Formula	System	Theory	Remark	Result
gas-phase reaction TiBr(OMe)3 → TiBr(OMe)2 + OMe	-	a collision-limit estimate on ωB97M-V//PBE0-D3(BJ)	not checked against measurements; unsure, as CCSD(T) disagrees	log10 of an upper bound on the high-pressure rate constant in s⁻¹ (200 °C) -20.7; log10 of an upper bound on the high-pressure rate constant in s⁻¹ (300 °C) -13.5; log10 of an upper bound on the high-pressure rate constant in s⁻¹ (400 °C) -8.5
gas-phase reaction TiEt4 → TiEt3 + Et	-	a collision-limit estimate on PBE0-D3(BJ)	not checked against measurements	log10 of an upper bound on the high-pressure rate constant in s⁻¹ (200 °C) -7.0; log10 of an upper bound on the high-pressure rate constant in s⁻¹ (300 °C) -2.4; log10 of an upper bound on the high-pressure rate constant in s⁻¹ (400 °C) 0.8
gas-phase reaction RhCl(PF3)2 → Rh(PF3)2 + Cl	-	a collision-limit estimate on r²SCAN-D4//PBE0-D3(BJ)	not checked against measurements	log10 of an upper bound on the high-pressure rate constant in s⁻¹ (200 °C) -24.2; log10 of an upper bound on the high-pressure rate constant in s⁻¹ (300 °C) -17.0; log10 of an upper bound on the high-pressure rate constant in s⁻¹ (400 °C) -11.9
gas-phase reaction PCl2(OH) → PCl2 + OH	-	a collision-limit estimate on CCSD(T)//PBE0-D3(BJ)	not checked against measurements	log10 of an upper bound on the high-pressure rate constant in s⁻¹ (200 °C) -26.3; log10 of an upper bound on the high-pressure rate constant in s⁻¹ (300 °C) -18.5; log10 of an upper bound on the high-pressure rate constant in s⁻¹ (400 °C) -13.1
the gas-phase reaction Ru(iPr-amd)3 → Ru(iPr-amd)2 + iPr-amd	iPr-amd: N,N'-diisopropylacetamidinato	a collision-limit estimate on r²SCAN-D4//PBE0-D3(BJ)	not checked against measurements	log10 of an upper bound on the high-pressure rate constant in s⁻¹ (200 °C) -10.1; log10 of an upper bound on the high-pressure rate constant in s⁻¹ (300 °C) -4.3; log10 of an upper bound on the high-pressure rate constant in s⁻¹ (400 °C) -0.3
gas-phase reaction ZrF(OMe)3 → Zr(OMe)3 + F	-	a collision-limit estimate on PBE0-D3(BJ)	not checked against measurements	log10 of an upper bound on the high-pressure rate constant in s⁻¹ (200 °C) -51.7; log10 of an upper bound on the high-pressure rate constant in s⁻¹ (300 °C) -39.6; log10 of an upper bound on the high-pressure rate constant in s⁻¹ (400 °C) -31.0
gas-phase reaction Mo(EtCp)(CO)2(NO) → Mo(CO)2(NO) + EtCp	-	a collision-limit estimate on r²SCAN-D4//PBE0-D3(BJ)	not checked against measurements	log10 of an upper bound on the high-pressure rate constant in s⁻¹ (200 °C) -30.2; log10 of an upper bound on the high-pressure rate constant in s⁻¹ (300 °C) -21.2; log10 of an upper bound on the high-pressure rate constant in s⁻¹ (400 °C) -14.9
gas-phase reaction [Y(OtBu)3]2 → 2 Y(OtBu)3	-	a collision-limit estimate on PBE0-D3(BJ)	not checked against measurements	log10 of an upper bound on the high-pressure rate constant in s⁻¹ (200 °C) -8.8; log10 of an upper bound on the high-pressure rate constant in s⁻¹ (300 °C) -3.1; log10 of an upper bound on the high-pressure rate constant in s⁻¹ (400 °C) 0.9
gas-phase reaction Y(dmap)3 → Y(dmap)2 + dmap	dmap: 1-dimethylamino-2-propoxo	a collision-limit estimate on ωB97M-V//PBE0-D3(BJ)	not checked against measurements; the functionals disagree widely	log10 of an upper bound on the high-pressure rate constant in s⁻¹ (200 °C) -39.6; log10 of an upper bound on the high-pressure rate constant in s⁻¹ (300 °C) -29.0; log10 of an upper bound on the high-pressure rate constant in s⁻¹ (400 °C) -21.4
gas-phase reaction AgCl → Ag + Cl	-	a collision-limit estimate on PBE0-D3(BJ)	not checked against measurements	log10 of an upper bound on the high-pressure rate constant in s⁻¹ (200 °C) -19.0; log10 of an upper bound on the high-pressure rate constant in s⁻¹ (300 °C) -13.1; log10 of an upper bound on the high-pressure rate constant in s⁻¹ (400 °C) -9.0
gas-phase reaction MoCl4(NH2) → MoCl3(NH2) + Cl	-	a collision-limit estimate on ωB97M(2)//PBE0-D3(BJ)	not checked against measurements	log10 of an upper bound on the high-pressure rate constant in s⁻¹ (200 °C) -9.6; log10 of an upper bound on the high-pressure rate constant in s⁻¹ (300 °C) -4.9; log10 of an upper bound on the high-pressure rate constant in s⁻¹ (400 °C) -1.5
gas-phase reaction SbMe2(tBu) → SbMe2 + tBu	-	a collision-limit estimate on CCSD(T)//PBE0-D3(BJ)	not checked against measurements	log10 of an upper bound on the high-pressure rate constant in s⁻¹ (200 °C) -4.6; log10 of an upper bound on the high-pressure rate constant in s⁻¹ (300 °C) -0.3; log10 of an upper bound on the high-pressure rate constant in s⁻¹ (400 °C) 2.6
gas-phase reaction MnCp(CO)2(OH2) → MnCp(CO)(OH2) + CO	-	a collision-limit estimate on ωB97M-V//PBE0-D3(BJ)	not checked against measurements; unsure, as CCSD(T) disagrees; a ground state's spin is unsure	log10 of an upper bound on the high-pressure rate constant in s⁻¹ (200 °C) 8.2; log10 of an upper bound on the high-pressure rate constant in s⁻¹ (300 °C) 10.4; log10 of an upper bound on the high-pressure rate constant in s⁻¹ (400 °C) 12.0
the gas-phase reaction WO2(NH2)2 → WO2(NH2) + NH2	-	a collision-limit estimate on ωB97M(2)//PBE0-D3(BJ)	not checked against measurements	log10 of an upper bound on the high-pressure rate constant in s⁻¹ (200 °C) -27.3; log10 of an upper bound on the high-pressure rate constant in s⁻¹ (300 °C) -19.4; log10 of an upper bound on the high-pressure rate constant in s⁻¹ (400 °C) -13.8
the gas-phase reaction YCp2(OtBu) → YCp2 + OtBu	-	a collision-limit estimate on PBE0-D3(BJ)	not checked against measurements	log10 of an upper bound on the high-pressure rate constant in s⁻¹ (200 °C) -32.7; log10 of an upper bound on the high-pressure rate constant in s⁻¹ (300 °C) -23.6; log10 of an upper bound on the high-pressure rate constant in s⁻¹ (400 °C) -17.2
gas-phase reaction IrCp(C4H6) → IrCp + butadiene	C4H6: butadiene	a collision-limit estimate on PBE0-D3(BJ)	not checked against measurements	log10 of an upper bound on the high-pressure rate constant in s⁻¹ (200 °C) -30.2; log10 of an upper bound on the high-pressure rate constant in s⁻¹ (300 °C) -21.3; log10 of an upper bound on the high-pressure rate constant in s⁻¹ (400 °C) -15.1
gas-phase reaction Sc(nPr)3 → Sc(nPr)2 + nPr	-	a collision-limit estimate on r²SCAN-D4//PBE0-D3(BJ)	not checked against measurements	log10 of an upper bound on the high-pressure rate constant in s⁻¹ (200 °C) -9.6; log10 of an upper bound on the high-pressure rate constant in s⁻¹ (300 °C) -4.4; log10 of an upper bound on the high-pressure rate constant in s⁻¹ (400 °C) -0.7
the gas-phase reaction GeH3(SiH3) → GeH2(SiH3) + H	-	a collision-limit estimate on PBE0-D3(BJ)	not checked against measurements	log10 of an upper bound on the high-pressure rate constant in s⁻¹ (200 °C) -19.1; log10 of an upper bound on the high-pressure rate constant in s⁻¹ (300 °C) -12.8; log10 of an upper bound on the high-pressure rate constant in s⁻¹ (400 °C) -8.3
gas-phase reaction [La(NEtMe)3]2 → 2 La(NEtMe)3	-	a collision-limit estimate on PBE0-D3(BJ)	not checked against measurements	log10 of an upper bound on the high-pressure rate constant in s⁻¹ (200 °C) -2.1; log10 of an upper bound on the high-pressure rate constant in s⁻¹ (300 °C) 1.8; log10 of an upper bound on the high-pressure rate constant in s⁻¹ (400 °C) 4.6
the gas-phase reaction [MoI4]2 → 2 MoI4	-	a collision-limit estimate on PBE0-D3(BJ)	not checked against measurements; a ground state's spin is unsure	log10 of an upper bound on the high-pressure rate constant in s⁻¹ (200 °C) 11.8; log10 of an upper bound on the high-pressure rate constant in s⁻¹ (300 °C) 13.0
the gas-phase reaction PHCl2 → PCl2 + H	-	a collision-limit estimate on CCSD(T)//PBE0-D3(BJ)	not checked against measurements	log10 of an upper bound on the high-pressure rate constant in s⁻¹ (200 °C) -17.0; log10 of an upper bound on the high-pressure rate constant in s⁻¹ (300 °C) -11.1; log10 of an upper bound on the high-pressure rate constant in s⁻¹ (400 °C) -7.0
the gas-phase reaction Ba(NEtMe)2 → Ba(NEtMe) + NEtMe	-	a collision-limit estimate on PBE0-D3(BJ)	not checked against measurements	log10 of an upper bound on the high-pressure rate constant in s⁻¹ (200 °C) -8.1; log10 of an upper bound on the high-pressure rate constant in s⁻¹ (300 °C) -3.3; log10 of an upper bound on the high-pressure rate constant in s⁻¹ (400 °C) 0.1
the gas-phase reaction Hf(OH)(OMe)3 → Hf(OH)(OMe)2 + OMe	-	a collision-limit estimate on ωB97M(2)//PBE0-D3(BJ)	not checked against measurements	log10 of an upper bound on the high-pressure rate constant in s⁻¹ (200 °C) -34.8; log10 of an upper bound on the high-pressure rate constant in s⁻¹ (300 °C) -25.4; log10 of an upper bound on the high-pressure rate constant in s⁻¹ (400 °C) -18.8
gas-phase reaction ZnMe(CH2SiMe3) → ZnMe + CH2SiMe3	-	a collision-limit estimate on ωB97M(2)//PBE0-D3(BJ)	not checked against measurements	log10 of an upper bound on the high-pressure rate constant in s⁻¹ (200 °C) -16.5; log10 of an upper bound on the high-pressure rate constant in s⁻¹ (300 °C) -10.3; log10 of an upper bound on the high-pressure rate constant in s⁻¹ (400 °C) -5.9